When ZrHfSn<sub>2</sub>O<sub>6</sub> (space group P4/mmm) is calculated with GGA-PBEsol, the volume per atom is 13.9 Å³ per atom.

When MoW<sub>2</sub>N<sub>3</sub> (space group P-6m2) is calculated with GGA-PBE, the C<sub>33</sub> is 642.8 GPa and the C<sub>44</sub> is 81.38 GPa.

We ran r²SCAN on ThCo2H2 (space group P6/mmm) and found that its volume per atom is 11.1 Å³ per atom.

We ran mBJ on SrCdS2O8 (space group Amm2) and found that its theoretical smallest direct gap is 6.573 eV.

When an ultrathin sheet of PbO is calculated with PW91, the valence band maximum below the vacuum level is 4.35 eV.

When ZrLi<sub>4</sub>S<sub>3</sub>O (space group Cmc2<sub>1</sub>) (ε_[100] = +0.8%, uniaxial) is calculated with GGA-PBE, the theoretical smallest direct gap is 2.645 eV.

We ran GGA-PBE on wurtzite BeO (space group P63mc) and found that its lattice parameter a is 2.713 angstrom, its cell length c is 4.407 angstrom, its D<sub>calc</sub> is 2.956 g cm⁻³, its ⟨d<sub>NN</sub>⟩ is 1.657 angstrom, its shortest O nearest-neighbour distance is 1.657 angstrom and its longest O–X distance (X = first-shell neighbor) is 1.665 angstrom. Measurements on it find a = 2.7, c = 4.38 Å (wurtzite) and a density of 3.01 g/cm³ (theoretical density).

We ran PET-OMat-S (machine-learned potential) on VIr<sub>3</sub>O<sub>8</sub> (space group Cmmm) and found that its bulk modulus K is 234 GPa.

We ran r2SCANh on BaTiSi3O9 (space group P-6c2) (+1% biaxial strain in the (10-10) plane) and found that its theoretical E<sub>g</sub> is 4.60 eV.

We ran MACE-MPA-0 (machine-learned potential) on Sn<sub>2</sub>Fe<sub>5</sub>MnGe<sub>2</sub> (space group Cm) (ε_[100] = +3%, uniaxial) and found that its volume per atom is 15.3 Å³ per atom.

We ran GGA-PBE on SrSn2Si2 (space group P-3m1) and found that its lattice parameter a is 4.757 angstrom, its cell length c is 6.984 angstrom, its D<sub>calc</sub> is 4.625 g cm⁻³, its ⟨d<sub>NN</sub>⟩ is 2.831 angstrom, its shortest Sn nearest-neighbour distance is 2.713 angstrom and its longest Sn–X distance (X = first-shell neighbor) is 2.813 angstrom.

When Na<sub>6</sub>AsPS<sub>4</sub>Se<sub>4</sub> (space group P1) (+1% (001) biaxial strain) is calculated with GGA-PBEsol, the longest S–X distance (X = first-shell neighbor) is 2.200 angstrom and the (001) out-of-plane strain is -0.798 %.

We ran MACE-MPA-0 (machine-learned potential) on TiNbO4 (space group I-4m2) (+0.75% uniaxial strain along [100]) and found that its strain-induced change in total energy is 0.233 meV atom⁻¹ and its axial stress under uniaxial loading (tensile positive) is 0.831 GPa.

We ran MACE-MPA-0 (machine-learned potential) on ordered Hg<sub>0.5</sub>Zn<sub>0.5</sub>Te (space group R3m) (+1.2% (11-20) biaxial strain) and found that its strain-induced change in total energy is 2.137 meV atom⁻¹ and its average of the two in-plane principal stresses (tension taken as positive) is 0.849 GPa.

When ordered Ga<sub>0.25</sub>Al<sub>0.75</sub>N (space group P-43m) (under an applied pressure of 4 GPa) is calculated with GGA-PBEsol, the frequency of the lowest Γ-point optical mode (negative values denote imaginary frequencies) is 243.2 cm-1, the mean high-frequency relative permittivity is 4.875, the direction-averaged n(0) is 2.208 and the birefringence n<sub>∥</sub> − n<sub>⊥</sub> relative to the optic axis is 0.000.

When WNb (space group I4<sub>1</sub>/amd) is calculated with GGA-PBE, the ΔH<sub>f</sub> is -0.05 eV atom⁻¹.